Calculated properties

r2SCAN + SOC gives C15 LaNi2 (r2SCAN-optimized geometry) a ⟨vF⟩ of 4.25 ×10⁵ m/s. HSE06 hybrid DFT gives Nb3S4 (space group P63/m, No. 176) (r2SCAN-optimized geometry) a ⟨vF⟩ of 3.72 ×10⁵ m/s. r2SCAN + SOC gives half-Heusler InLiSn (space group F-43m, No. 216) (r2SCAN-optimized geometry) (remark: its Fermi surface is small, so slight doping could change this greatly) a ⟨vF⟩ of 6.44 ×10⁵ m/s. GGA-PBEsol gives tetragonal H2Ti (r2SCAN-optimized geometry) a ⟨vF⟩ of 2.91 ×10⁵ m/s. HSE06 hybrid DFT predicts that beta-AgMgSb (space group P4/nmm, No. 129) (r2SCAN-optimized geometry) has a ⟨vF⟩ of 6.93 ×10⁵ m/s. GGA-PBEsol predicts that Bi2Pd2Sr (space group P4/nmm, No. 129) (r2SCAN-optimized geometry) (remark: without dispersion, so weakly bound layers or chains may lie too far apart) has a ⟨vF⟩ of 5.73 ×10⁵ m/s. LAK predicts that NbPtGe (space group Pnma) (r2SCAN structure, axes b < a < c) has a ⟨vF⟩ of 3.19 ×10⁵ m/s. HSE06 hybrid DFT gives Cd3Lu (space group Cmcm, No. 63) (r2SCAN cell and atomic positions, with b > a > c) a ⟨vF⟩ of 9.16 ×10⁵ m/s. HSE06 hybrid DFT gives BaNiSn3 (space group I4mm, No. 107) (r2SCAN-optimized geometry) a ⟨vF⟩ of 8.10 ×10⁵ m/s. LAK gives BaIrP (space group P213, No. 198) (r2SCAN-optimized geometry) a ⟨vF⟩ of 4.43 ×10⁵ m/s. r2SCAN meta-GGA gives B4Ir3Zr (space group P63/m, No. 176) (r2SCAN-optimized geometry) a ⟨vF⟩ of 3.64 ×10⁵ m/s. GGA-PBEsol gives LuTe3 (space group Cmcm, No. 63) (r2SCAN-relaxed structure, a < c < b) (remark: without dispersion, so weakly bound layers or chains may lie too far apart) a ⟨vF⟩ of 14.2 ×10⁵ m/s.